1. rhombohedral CCa<sub>2</sub>O<sub>6</sub>Si (R32, No. 155), (0001) plane strained biaxially by +2.4%: HSE theoretical bandgap energy 5.41 eV
2. rhombohedral Ca<sub>8</sub>CdO<sub>10</sub>Zn (R-3m, No. 166): GGA-PBE cell length a 3.396 Å, length of lattice vector c 82.05 Å, crystallographic density D<sub>x</sub> 4.003 g cm⁻³, nearest-neighbor distance averaged over all atoms 2.381 Å
3. Ag2PdSn (Pm), -2% biaxial strain in the (001) plane: GGA-PBE cell volume per atom 18.0 A^3/atom
4. trigonal Al<sub>2</sub>InN<sub>3</sub> (P3m1, No. 156), uniaxial strain ε = +2% along [11-20]: DFT-LDA (remark: doubtful: it includes the strain energy of another functional's geometry) strain-induced change in total energy 8.265 meV atom⁻¹